{"formula": "aluminum-assisted abstraction MoOCl4* + Al* → MoOCl3* + AlCl* on Mo(110) precovered with 14.3 Al per nm²", "case": "cell cross-section 1.12 nm^2", "xc": "optB88-vdW//rev-vdW-DF2", "remark": "the same calculation in rev-vdW-DF2 missed its lab check on clean surfaces' barriers; it may split as it lands; only an estimate, as no saddle converged", "energy barrier measured from the isolated adsorbed reactants [eV]": 0.69}
{"formula": "the reaction Rh(EtCp)(CO)2* + H* → Rh(CO)2* + EtCpH* on Rh(111) precovered with 10.2 H per nm²", "case": "1.57 nm² cell, EtCpH: 1-ethylcyclopentadiene", "xc": "rev-vdW-DF2", "remark": "this method missed its lab check on clean surfaces' barriers; the barrier may be too high, as the path starts above the reactants' lowest state", "energy barrier measured from the isolated adsorbed reactants [eV]": 1.90}
{"formula": "the reaction Ir(CH2CHCHCH2)(Cp)* + O* → Ir(CH2CHCHCH2)* + cyclo[CH(O)CHCHCHCH]* on Ir(211)", "xc": "optB88-vdW//rev-vdW-DF2", "remark": "the same calculation in rev-vdW-DF2 missed its lab check; the path may rise further; a lower minimum lies just before the saddle; only an estimate, as no saddle converged", "energy barrier measured from the isolated adsorbed reactants [eV]": 2.26}
{"formula": "the reaction H2* + I* → HI* + H* on Hf/N-terminated HfN(100)", "xc": "rev-vdW-DF2", "remark": "this method missed its lab check; freeing the products takes more than this barrier; the path's real top is probably higher; only an estimate, as no saddle converged; a reactant or product has no intact minimum", "energy barrier measured from the isolated adsorbed reactants [eV]": 1.96}
{"formula": "reaction AlCl* + H* → Al* + HCl* on Al/Cu-terminated θ-CuAl2(101)", "xc": "rev-vdW-DF2", "remark": "this method missed its lab check", "energy barrier measured from the isolated adsorbed reactants [eV]": 1.67}
{"formula": "reaction Ru(C2H5)Cp(CO)2* + O* → Ru(CH3CH)Cp(CO)2* + OH* on Ru(10-15) precovered with 5.9 O per nm²", "case": "cell cross-section 1.69 nm^2", "xc": "r²SCAN+rVV10//rev-vdW-DF2", "remark": "the same calculation in rev-vdW-DF2 missed its lab check on clean surfaces' barriers; the layer rearranges into a higher form than its reference, and a lower one may exist; the search may have missed a lower arrangement of the layer", "energy barrier measured from the isolated adsorbed reactants [eV]": 1.21}
{"formula": "reaction Co(EtCp)2* + O* → Co(EtCp)* + cyclo[C(CH2CH3)(O)CHCHCHCH]* on Co(0001)", "xc": "optB88-vdW//rev-vdW-DF2", "remark": "the same calculation in rev-vdW-DF2 missed its lab check; the program warned about an electronic state; the path may rise further; only an estimate, as no saddle converged", "energy barrier measured from the isolated adsorbed reactants [eV]": 1.89}
{"formula": "the reaction Ru(Cp)* + H* → Ru* + CpH* on Al-terminated RuAl(100)", "xc": "r²SCAN+rVV10//rev-vdW-DF2", "remark": "the same calculation in rev-vdW-DF2 missed its lab check; the saddle is only one stage's, and another may be higher; DFT didn't follow the whole path; the saddle is mainly another motion than the bond's breaking", "energy barrier measured from the isolated adsorbed reactants [eV]": 2.41}
{"formula": "the reaction Al(CH3)3F* + PtF5* → Al(CH3)2F* + Pt(CH3)F5* on Pt(111)", "xc": "RPBE//rev-vdW-DF2", "remark": "a bond is so stretched that an adsorbate may be little more than its pieces; a lower minimum lies just before the saddle; only an estimate, as no saddle converged", "energy barrier measured from the isolated adsorbed reactants [eV]": 0.92}
{"formula": "reaction TiCp2(NH)* + H* → TiCp(NH)* + CpH* on N/Ti-terminated TiN(100)", "xc": "rev-vdW-DF2", "remark": "this method missed its lab check; only an estimate, as no saddle converged", "energy barrier measured from the isolated adsorbed reactants [eV]": 0.71}
{"formula": "reaction Ni(acac)2* + H* → Ni(acac)* + Hacac* on Al/Ni-terminated NiAl(110) precovered with 11.0 H per nm²", "case": "1.64 nm² cell, Hacac: acetylacetone (enol), acac: acetylacetonate", "xc": "RPBE//rev-vdW-DF2", "remark": "a lower path, on which other bonds change too, may exist; only an estimate, as no saddle converged", "energy barrier measured from the isolated adsorbed reactants [eV]": 1.01}
{"formula": "the reaction Zr(CH3CH(CH2)CH3)Br3* + H* → ZrBr3* + CH3CH(CH3)CH3* on Al-terminated D023-ZrAl3(110)", "xc": "RPBE//rev-vdW-DF2", "energy barrier measured from the isolated adsorbed reactants [eV]": 0.55}